First-principles data

tetragonal ordered Cd<sub>0.5</sub>Hg<sub>0.5</sub>Se [P4/mmm], superlattice with a 3 + 3 repeat by LDA → density of states within about 0.4 eV of the Fermi level 0.420 states/eV per atom
orthorhombic NbGeO<sub>4</sub> [Cmmm], superlattice with a 1 + 1 repeat by vdW-DF3-opt1 → density of states within about 0.4 eV of the Fermi level 0.212 states/eV per atom
tetragonal ZrIr<sub>2</sub>Cu intermetallic [P4/mmm] by WC (remark: doubtful: the average over energy may be far from the value at the Fermi level itself, and can even change the other way) → density of states within about 0.4 eV of the Fermi level 0.728 states/eV per atom
tetragonal Pt<sub>2</sub>AgIn intermetallic [P4/mmm] by PBEsol → density of states within about 0.4 eV of the Fermi level 0.276 states/eV per atom
tetragonal Ti<sub>4</sub>CdAu intermetallic [P4/mmm], superlattice with a 1 + 1 repeat by r2SCAN → density of states within about 0.4 eV of the Fermi level 0.760 states/eV per atom
monoclinic CuAl<sub>4</sub> intermetallic [C2/m] by LDA → density of states within about 0.4 eV of the Fermi level 0.354 states/eV per atom
LaCeAu2Sb2Bi2 [Pmm2], 1 + 1 superlattice by r2SCAN → density of states within about 0.4 eV of the Fermi level 0.477 states/eV per atom, spin polarisation near the Fermi level 30.85 %, largest spin moment on one atom 0.864 μB
hexagonal Cu<sub>2</sub>SnBi intermetallic [P-6m2] by r2SCAN → density of states within about 0.4 eV of the Fermi level 0.366 states/eV per atom
L12 Ag<sub>3</sub>In by LDA → density of states within about 0.4 eV of the Fermi level 0.307 states/eV per atom
rhombohedral iron cobalt ruthenium germanide FeCoRuGe [R-3m], superlattice with a 2 + 2 repeat by HISS → density of states within about 0.4 eV of the Fermi level 0.220 states/eV per atom, spin polarisation near the Fermi level 34.87 %, largest spin moment on one atom 3.482 μB
Cu3Au-type Pd<sub>3</sub>Pb by PBEsol → density of states within about 0.4 eV of the Fermi level 0.459 states/eV per atom
Nb2CrRh [P4/mmm] by LAK → density of states within about 0.4 eV of the Fermi level 0.725 states/eV per atom